{"formula": "amorphous InGaZnO₄", "case": "O atom (bonded to 2 Ga and 1 Zn; 2.94 Å from the defect) at an O vacancy (charge 0; the missing O was bonded to 2 In and 1 Ga; nearest metals In at 1.9 Å, In at 1.9 Å, Ga at 3.0 Å, In at 3.1 Å and Ga at 3.5 Å)", "xc": "r2SCAN", "remark": "such values missed their lab check; a learned potential made the glass; the sign means little, as η is near 1", "C_Q(¹⁷O) [MHz]": 2.96, "η (EFG)": 0.98}